Calculations on the band of the Hf-O stretch of O bonded to three Hf (mixed with the antisymmetric Hf-O stretch of O bonded to three Hf; the lower in wavenumber of 2 such; one mode per cell) at the reacting site after the step O-H* + O-HfCl3* → (O)2HfCl2* + HCl (earlier: HfCl4 binds at O-H and loses Cl as HCl; one surface proton had also moved) on OH-terminated monoclinic HfO$_2$(001) (7.6 bridging OH nm⁻²) (1.1 nm² cell) with r2SCAN+rVV10 (remark: the product may have lower forms; less sure, as it couples to atoms that were held) yield a contribution of the assigned motion to the band of 31 %. Calculations on the band of the bend of OH bonded to Si (the higher in wavenumber of 2 such; one mode per cell) at the reacting site after the step O-HfCl3* + glycol → O-HfCl2(OCH2CH2OH)* + HCl (earlier: HfCl4 binds at O-H and loses Cl as HCl) on (101) surface of α-cristobalite SiO$_2$ with 4.9 Q³ silanols/nm² (1.6 nm² cell) with r2SCAN+rVV10 (remark: the product may have lower forms) yield a contribution of the assigned motion to the band of 60 %. With r2SCAN+rVV10, we obtain for the band of the bend of OH bonded to two Al (mixed with the Mo-F stretch of F bonded to Mo; the 4th highest in wavenumber of 4 such; one mode per cell) at the reacting site after the step O-H* + MoF6 → O-MoF5* + HF on OH-terminated α-Al$_2$O$_3$(0001) with 15.3 bridging OH nm⁻² (1.4 nm² cell) (remark: the product may have lower forms; less sure, as it couples to atoms that were held) a contribution of the assigned motion to the band of 55 %.